| Formula | Symmetry | System | Method | Density of states within about 0.2 eV of the Fermi level [states/eV per atom] |
|---|---|---|---|---|
| GeNiSi(110) surface | F-43m | slab thickness = 4.0 Å | DFT (PBE) | 0.437 |